First-principles data

MACE-MPA-0 (machine-learned potential) predicts that LaNiSi (Fdd2) has a volume of 20.5 Å3/atom.
PET-OMAD-S (machine-learned potential) predicts that ordered In0.5Ga0.5As0.5Sb0.5 (I212121) has a volume of 28.3 Å3/atom.
HSE06 hybrid DFT predicts that BiO3Y (R3c) has a volume of 16.1 Å3/atom.
PET-OMAD-S (machine-learned potential) gives double perovskite Ba2YSbO6 (Fm-3m) a volume of 14.9 Å3/atom.